| compound | space group | method | result |
|---|---|---|---|
| monoclinic RbNaI$_{2}$O$_{6}$ | #6 | GGA-PBEsol | density 4.344 g/cc; average nearest-neighbour interatomic distance 2.009 Å; a 4.437 Å; b 6.148 Å; interaxial angle β in the conventional cell 94.29 degrees; mean bond length between the Na site and its 12 nearest neighbours 3.090 Å |
| rhombohedral SrSn$_{3}$S$_{4}$ | #166 | r²SCAN | density 4.642 g/cc; average nearest-neighbour interatomic distance 2.939 Å; a 4.168 Å; lattice parameter c 40.79 Å; mean bond length between the Sn site and its 6 nearest neighbours 2.934 Å |
| BaCuAgGeS3Se | P1 | GGA-PBEsol | density 4.997 g/cc; average nearest-neighbour interatomic distance 2.381 Å; a 6.131 Å; b 6.224 Å; lattice parameter c 6.300 Å; mean bond length between the Ba site and its 8 nearest neighbours 3.260 Å |
| monoclinic ordered In$_{0.25}$Ga$_{0.75}$N | #8 | r²SCAN | density 6.343 g/cc; average nearest-neighbour interatomic distance 1.971 Å; a 12.08 Å; b 3.272 Å; lattice parameter c 5.689 Å; interaxial angle β in the conventional cell 117.8 degrees |
| TiRh2Ge2 | Fmmm | r²SCAN | density 8.342 g/cc; average nearest-neighbour interatomic distance 2.510 Å; mean separation ⟨d⟩ between titanium and its 16 closest neighbors 3.126 Å |
| hexagonal FeNi$_{5}$ | #189 | r²SCAN | density 9.017 g/cc; average nearest-neighbour interatomic distance 2.463 Å; a 4.297 Å; lattice parameter c 4.022 Å; mean bond length between the Fe site and its 12 nearest neighbours 2.483 Å |
| cubic Zr$_{3}$Ge | #221 | r²SCAN | density 7.062 g/cc; average nearest-neighbour interatomic distance 3.065 Å; a 4.334 Å; mean bond length between the Zr site and its 12 nearest neighbours 3.065 Å |
| trigonal LaAlSn$_{2}$ | #164 | GGA-PBEsol | density 6.137 g/cc; average nearest-neighbour interatomic distance 2.908 Å; a 4.803 Å; lattice parameter c 10.93 Å; d$_{avg}$ (Sn site to first-shell neighbours) 2.797 Å |
| tetragonal In$_{4}$PAsN$_{2}$ | #111 | r²SCAN | density 5.922 g/cc; average nearest-neighbour interatomic distance 2.319 Å; a 5.510 Å; lattice parameter c 5.478 Å; mean bond length between the N site and its 4 nearest neighbours 2.248 Å |
| cubic Sr$_{2}$AuCu | #225 | r²SCAN | density 6.691 g/cc; average nearest-neighbour interatomic distance 3.275 Å; a 7.563 Å; mean bond length between the Sr site and its 8 nearest neighbours 3.275 Å |
| Ca2CuAuO4 | P4/mmm | r²SCAN | density 6.061 g/cc; average nearest-neighbour interatomic distance 2.049 Å; a 3.589 Å; lattice parameter c 8.608 Å; mean bond length between the Ca site and its 8 nearest neighbours 2.551 Å |
| monoclinic Cs$_{3}$La$_{3}$TeS$_{5}$ | #8 | r²SCAN | density 4.404 g/cc; average nearest-neighbour interatomic distance 3.096 Å; a 7.601 Å; b 13.15 Å; lattice parameter c 8.710 Å; interaxial angle β in the conventional cell 107.1 degrees |